{"formula": "gaseous WO(OH)", "case": "name: hydroxooxotungsten", "xc": "ωB97M-V//ωB97X-D3(BJ)", "cation energy change on optimisation from the neutral molecule's geometry [eV]": -0.66}
{"formula": "gaseous ZrCp(NMe2)", "case": "name: (cyclopentadienyl)(dimethylamido)zirconium", "xc": "ωB97M-V//ωB97X-D3(BJ)", "positive-ion energy change on relaxing from the neutral's geometry (ion undergoes rearrangement) [eV]": -0.31}
{"formula": "gaseous Y(EtCp)2", "case": "name: bis(ethylcyclopentadienyl)yttrium", "xc": "ωB97M-V//ωB97X-D3(BJ)", "positive-ion energy change on relaxing from the neutral's geometry (ion undergoes rearrangement) [eV]": -0.38}
{"formula": "gaseous SnMe(NMe2)2", "case": "name: bis(dimethylamido)(methyl)tin", "xc": "ωB97M-V//ωB97X-D3(BJ)", "remark": "spin-contaminated", "cation energy change on optimisation from the neutral molecule's geometry [eV]": -0.78}